Computed values

According to r2SCAN+rVV10 with HSE06 band edges, the cubic HfPdSn (110)/hexagonal LiO (10-12) interface has a barrier height for holes going from HfPdSn to LiO of 2.88 eV and a barrier height for electrons going from LiO to HfPdSn of -0.90 eV.
At the r2SCAN+rVV10 with HSE06 band edges level, the hexagonal ScAl3C3 (10-10)/orthorhombic InGaN2 (010) [wurtzite (10-10)] interface shows a barrier height for holes going from ScAl3C3 to InGaN2 of 1.54 eV and a barrier height for electrons going from InGaN2 to ScAl3C3 of 0.68 eV.